DFT results

When the (110) surface of fcc Fe (Fm-3m) (4.9 Å film) is calculated with PBE, the γ_surf is 2.28 J m⁻². Experimentally, Fe (fcc, Fm-3m) has a mean surface energy of 2.2 J/m².
When a (11-20) slab of Cd3SSeTe (P3m1) (d_slab = 6.6 Å) is calculated with PBE, the γ_surf is 0.25 J m⁻².
We ran MACE-MPA-0 (machine-learned potential) on the (110) surface of LaOBiTe2 (P4/nmm) (8.5 Å film) and found that its γ_surf is 0.40 J m⁻².
We ran PET-MAD-S 1.6+D3(BJ) (machine-learned potential) on the (11-20) surface of In2SbBi (R3m) (4.8 Å film) and found that its γ_surf is 0.45 J m⁻².